Simulation summary

B2GP-PLYP-D3(BJ)//ωB97X-D3(BJ) gives the dissociative attachment of a free electron to SeOF3 (gas phase, products SeOF2⁻ and F) (remark: not checked against measurements) a thermochemical threshold Eth(0 K) of -1.25 eV. r2SCAN-D4//ωB97X-D3(BJ) gives the gas-phase dissociative electron attachment e⁻ + SnEtCl → SnEt + Cl⁻ (remark: not checked against measurements) a thermochemical threshold Eth(0 K) of 0.45 eV. PBE0-D3(BJ)//ωB97X-D3(BJ) predicts that the gas-phase dissociative ionization e⁻ + Ti(OEt)4 → Ti(OEt)3 + OEt⁺ (rearranged) + 2 e⁻ (remark: not checked against measurements) has a thermochemical threshold Eth(0 K) of 10.24 eV. CCSD(T)//ωB97X-D3(BJ) gives dissociative ionization of gaseous HfOF2 into HfF2 + O⁺ + 2 e⁻ by electron impact (remark: not checked against measurements; the spin-orbit correction may lower a closed shell slightly too much) a thermochemical threshold Eth(0 K) of 20.25 eV.